InGa3Se3S (P3m1), +2% biaxial strain in the (0001) plane, other dimensions held by LDA -> electron effective mass m* 0.11 m_0
TiSiO₄ (titanium orthosilicate) (Cmmm) by r2SCAN -> electron effective mass m* 0.92 m_0
Zn₃MgO₄ (Cm), +1.5% biaxial strain in the (001) plane by PW91 -> electron effective mass m* 0.20 m_0
Ti₂CaBaO₆ (Fm3̄m), +1.5% biaxial strain in the (111) plane by PBEsol (remark: doubtful: the result may have an error that comes from the set-up or the analysis) -> electron effective mass m* 0.56 m_0
anti-Ruddlesden-Popper Ca4Sb2O (I4/mmm), +1.6% biaxial strain in the (001) plane by PBE+D3(BJ) -> electron effective mass m* 0.21 m_0
beta-disodium disulfide, +1.5% biaxial strain in the (11-20) plane by PBE -> electron effective mass m* 0.47 m_0
AlGaO₃ (R3c), +2.4% uniaxial strain along [0001], other dimensions held by PBEsol -> electron effective mass m* 0.32 m_0
Tl6SiGeF14 (Cmmm), at 6 GPa by PBEsol (remark: doubtful) -> electron effective mass m* 0.47 m_0
HfTiPb₂O₆ (Pmm2), -3% biaxial strain in the (001) plane, other dimensions held by optB88-vdW (remark: doubtful) -> electron effective mass m* 0.99 m_0
Ga₅InN₆ (Cm), +1% uniaxial strain along [001] by PBEsol -> electron effective mass m* 0.13 m_0
Al₂InSb₃ (P3m1), at 1.5 GPa by PBEsol+SOC (remark: doubtful) -> electron effective mass m* 0.06 m_0
Zr₂PbBaO₆ (Amm2), at 6 GPa by PBEsol -> electron effective mass m* 0.60 m_0